| Formula | Space group | System | Theory | Remark | Result |
|---|---|---|---|---|---|
| cubic Al2Au | Fm-3m, no. 225 | V_Al–N complex, N coordinated by 4 Al, one Au displaced from its lattice site onto the Al sublattice | r2SCAN+rVV10 on rescaled r2SCAN geometries | not checked against measurements | binding energy of interstitial nitrogen to the vacancy excluding ZPE (positive for attraction) 1.42 eV; zero-point-corrected vacancy binding energy E_bind of interstitial N (ZPE from r2SCAN, positive when binding is favorable) 1.42 eV |
| an isolated pair of neutral Os and Pb atoms | - | lowest electronic state found, positive if the Pb end is positive | scalar-relativistic r2SCAN | - | dipole moment with the atoms 1.6 Å apart 0.78 D; dipole moment with the atoms 1.8 Å apart 1.06 D; dipole moment with the atoms 2 Å apart -0.24 D; dipole moment with the atoms 2.2 Å apart 0.00 D; dipole moment with the atoms 2.4 Å apart 0.29 D |
| second transition state in the aqueous cleavage of the Ge-H bond of Ge(GeH3)2F-H (a cluster model of germanium) by water | - | 3 further explicit waters, in pure water, associative path; at this point: Ge-H breaks and 4 H transfers | B3LYP-D4/C-PCM | - | Ge(central)–H(leaving) bond length 1.821 Å; abs(ν_imag) 959 1/cm |
| glassy InGaZnO4 | - | In atom (bonded to 5 O and 1 H; to 5 O without the defect; 1.79 Å from the defect) at interstitial H (charge -1; as H on metal; nearest metals Zn at 1.7 Å, In at 1.8 Å, Zn at 2.8 Å, In at 2.8 Å and Ga at 2.9 Å) | LAK on r2SCAN geometries | such values missed their lab check, which had only other elements; a learned potential made the glass; usually not the lowest form at this charge; the sign means little, as η is near 1 | indium-115 quadrupolar coupling C_Q -344 MHz |
| CCHCHC(C)O(ads) → CCHCHCO(ads) + C(ads) on Ir(211) | - | - | optB88-vdW//rev-vdW-DF2 | the same calculation in rev-vdW-DF2 missed its lab check; the barrier may be far too high, as the path may not begin at the reactant's lowest pose | energy barrier for the surface reaction from the adsorbed initial state 1.38 eV |
| Hf3Si2 | P4/mbm | r2SCAN structure | LAK | - | ballistic conductance per unit area across the (001) plane 0.547 ×10¹⁵ S/m²; ballistic conductance per unit area across the (100) plane 0.438 ×10¹⁵ S/m²; ballistic conductance per unit area across the (110) plane 0.418 ×10¹⁵ S/m²; ballistic conductance per unit area across the (101) plane 0.521 ×10¹⁵ S/m²; ballistic conductance per unit area across the (111) plane 0.511 ×10¹⁵ S/m² |
| elementary step BHBr2* + * → BHBr* + Br* on Mo(110) | - | - | rev-vdW-DF2 | the saddle is mainly another motion than the bond's breaking | length of the breaking B-Br bond in the transition state 2.14 Å; imaginary frequency of the transition state (magnitude, rigid slab) 14 1/cm; q_Bader(ads) at the TS -0.83 e; change in forward activation energy on including zero-point energy -0.01 eV |
| clean (100) surface of silicon with buckled dimers in a p(2×2) arrangement | - | one impact of a neutral 12 eV He atom, normally incident, aimed 1.79 Å from a top-layer Si atom and 0.84 Å from one 1.4 Å deep, substrate temperature 0 K, depths relative to the highest substrate atom, negative above it | r2SCAN molecular dynamics | one trajectory, not a mean | change in potential energy ΔU at t = 88.7 fs 1.89 eV |
| monoclinic HfO2 | P21/c | C on O's site next to a vacancy of O, charge +4, at a 4-fold site of O and a 3-fold site of O, C1 symmetry, local vibrational mode: the only one | HSE06 at r2SCAN's lattice | its lab check passed, but had no case like this | harmonic wavenumber ν̃ 968 1/cm |
| amorphous In-Zn oxide (In:Zn = 1:5) | - | O vacancy (charge +1; the missing O was bonded to 4 Zn; nearest metals Zn at 1.8 Å, Zn at 1.9 Å, Zn at 2.0 Å, Zn at 2.5 Å and Zn at 3.2 Å) | LAK on r2SCAN geometries | not checked against measurements; a learned potential made the glass; this form is never the stable one in HSE06 | second-moment width √M_2 of the full In, Ga and H ESR hyperfine envelope 2.5 mT; residual In, Ga and H hyperfine-induced ESR width without the dominant nucleus (SD of the full spectrum about its centre) 1.9 mT; spin-density participation ratio normalised to a cell of about 150 atoms 0.083 |
| AlN (wurtzite), Sc content 8.33% of cation sites | - | (0001) film, -2% epitaxial strain, one Al44Sc4N48 SQS supercell | r2SCAN+rVV10 | - | average QTAIM atomic charge of Al 2.50 e; average QTAIM atomic charge of Sc 1.87 e; average QTAIM atomic charge of N -2.45 e |
| cubic CTa | Fm-3m, no. 225 | randomly distributed Cl_C substitutional defects, 12.0 defects per 100 lattice sites, i.e. 24% of the C sublattice | r2SCAN on PBEsol geometries | the lattice partly rebuilt itself on relaxing; a cell changed shape, which a film might not allow; not fully relaxed | electronic density of states at the Fermi energy, N(E_F) 0.35 states/(eV atom) |
| cubic GaP | F-43m, no. 216 | positive Frank partial dislocation, b = 1/3⟨111⟩, line direction ⟨110⟩, stacking fault on (111), lowest-energy core structure found, dislocation dipole array with core separation 19 Å | dielectric-dependent r2SCAN hybrid on r2SCAN geometries | the same calculation in HSE06 missed its lab check; the cell has little or no gap, so it may not be converged; bands overlap or are partly filled | E_HOMO − E_VBM(bulk) over both dislocation cores, with bulk E_g = 2.35 eV 0.90 eV; E_LUMO − E_VBM(bulk), lowest over both cores (bulk E_g = 2.35 eV) 1.20 eV |
| hydroxylated α-Al2O3 substrate, (0001) face, bridging OH site density 15.3 nm⁻² | - | reaction O-H* + Si2Cl6 → O-Si(SiCl3)Cl2* + HCl (first ligand exchange; SiCl3 = trichlorosilyl), surface supercell of 1.37 nm² | transition-state theory on rev-vdW-DF2//r2SCAN+rVV10 | r2SCAN+rVV10 missed its lab check on barriers; a more strongly bound state lies off this path | log10(k/s⁻¹) from the adsorbed state at 100 °C 2.9; log10(k/s⁻¹) from the adsorbed state at 200 °C 4.9; log10(k/s⁻¹) from the adsorbed state at 300 °C 6.2; log10(k/s⁻¹) from the adsorbed state at 400 °C 7.1 |
| a-InGaO (In:Ga = 1:2) | - | O atom (bonded to 3 In and 1 Ga at 1.97 to 2.41 Å), sample 1, generated by quenching, no defect introduced | r2SCAN | such values missed their lab check; a learned potential made the glass | C_Q (e²qQ/h) of ¹⁷O 1.29 MHz; EFG tensor asymmetry 0.47 |
| Al(CH3CH(CH2)CH3)F2 on the Al-terminated γ-TiAl(110) surface | - | - | r2SCAN+rVV10//rev-vdW-DF2 | the same calculation in rev-vdW-DF2 missed its lab check on binding energies; the slab's lower magnetic state isn't used | adsorption free energy in the harmonic approximation at 200 °C and 10 Pa -0.91 eV; adsorption free energy in the harmonic approximation at 300 °C and 10 Pa -0.63 eV; adsorption free energy in the harmonic approximation at 400 °C and 10 Pa -0.35 eV |